rhombohedral TiZr3N (space group R-3m, #166), C-on-N substitution, 1-in-7 replacement
functional: GAM
N(E) within ~0.4 eV of EF: 1.007 states/eV per atom

BaPdSbO6 (space group P312), neutral Pd interstitial, 27-atom cell
functional: r²SCAN+rVV10
N(E) within ~0.4 eV of EF: 0.102 states/eV per atom

Sc4GeN3 (space group P63/mmc)
functional: GAM
N(E) within ~0.4 eV of EF: 0.192 states/eV per atom

B20 AlPt (space group P213, #198), vanadium-on-Al substitution, 1-in-32 replacement
functional: r²SCAN+D3(BJ)
N(E) within ~0.4 eV of EF: 0.176 states/eV per atom

La6CuAuAl6Si4 (space group P-62m)
functional: hybrid DFT (HSE06)
N(E) within ~0.4 eV of EF: 0.351 states/eV per atom

rhombohedral Al4Pt3Rh (space group R3, #146), neutral missing Al atom (next to 6 Al, 6 Pt and 1 Rh), supercell size: 32 atoms
functional: DFT (r2SCAN)
N(E) within ~0.4 eV of EF: 0.404 states/eV per atom

hexagonal Sc4SbS3 (space group P63/mmc, #194)
functional: HISS
N(E) within ~0.4 eV of EF: 0.368 states/eV per atom

hexagonal HfB2, Ta-on-Hf substitution, 1-in-8 replacement
functional: DFT (PBEsol)
N(E) within ~0.4 eV of EF: 0.135 states/eV per atom

orthorhombic Co9WNbTa (space group Amm2, #38), neutral antisite W on the Co sublattice (next to 8 Co, 2 Nb, 1 Ta and 1 W), supercell size: 24 atoms
functional: hybrid DFT (HSE06)
N(E) within ~0.4 eV of EF: 0.439 states/eV per atom

orthorhombic TiUCsTe5 (space group Pmma, #51)
functional: PBEsol+SOC
N(E) within ~0.4 eV of EF: 0.884 states/eV per atom
highest spin moment of any atom: 1.294 μB
maximum absolute site-resolved orbital moment m_orb: 1.758 μB

hexagonal Hf3CaN4 (space group P63/mmc, #194), Zr-on-Hf substitution (site 1 of 2), 16.7% Zr doping
functional: hybrid DFT (HSE06)
N(E) within ~0.4 eV of EF: 0.192 states/eV per atom

hexagonal SnAl5CaBa4 (space group P-6m2, #187)
functional: DFT (PBEsol)
N(E) within ~0.4 eV of EF: 0.416 states/eV per atom

CuNi5Te8 (space group I-4m2), neutral N interstitial, 28-atom cell
functional: DFT (PBEsol)
N(E) within ~0.4 eV of EF: 0.563 states/eV per atom

CuAu-type IrNb, Ga-on-Nb substitution, 1-in-16 replacement
functional: rev-vdW-DF2
N(E) within ~0.4 eV of EF: 0.806 states/eV per atom

tetragonal CuAgLaGe2 (space group I-4m2, #119), neutral native La interstitial, supercell size: 25 atoms
functional: HISS
N(E) within ~0.4 eV of EF: 0.224 states/eV per atom

CaHg2 (space group P6/mmm), neutral Hg vacancy, 36-atom cell
functional: TM
N(E) within ~0.4 eV of EF: 0.534 states/eV per atom

hexagonal AlSc2 (space group P63/mmc, #194), In-on-Al substitution, 16.7% In doping
functional: DFT (PBEsol)
N(E) within ~0.4 eV of EF: 1.123 states/eV per atom

monoclinic Ti6NbZrSi8 (space group P2/m, #10), neutral missing Ti atom (site 3 of 4), supercell size: 32 atoms
functional: HSEsol
N(E) within ~0.4 eV of EF: 0.433 states/eV per atom

tetragonal Al2NiNb (space group I-4m2, #119), Cd-on-Al substitution (site 2 of 2), 5.56% Cd doping
functional: DFT (PBEsol)
N(E) within ~0.4 eV of EF: 0.796 states/eV per atom

hexagonal Ga9Co2Ba (space group P6/mmm, #191)
functional: SG4
N(E) within ~0.4 eV of EF: 0.230 states/eV per atom

tetragonal Mo14WNb (space group P4/mmm, #123)
functional: hybrid DFT (HSE06)
N(E) within ~0.4 eV of EF: 0.420 states/eV per atom

TiHf5Zr3 (space group P-62m)
functional: hybrid DFT (HSE06)
N(E) within ~0.4 eV of EF: 0.658 states/eV per atom
alloy formation enthalpy from the P6/mmm parent compounds TiZr8 and TiHf8: -17.80 meV atom⁻¹

tetragonal PdIr2Si2 (space group P4/mbm, #127), neutral missing Ir atom, supercell size: 40 atoms
functional: DFT (r2SCAN)
N(E) within ~0.4 eV of EF: 0.327 states/eV per atom

NiIn3AuAg (space group I4/mmm)
functional: optPBE-vdW
N(E) within ~0.4 eV of EF: 0.442 states/eV per atom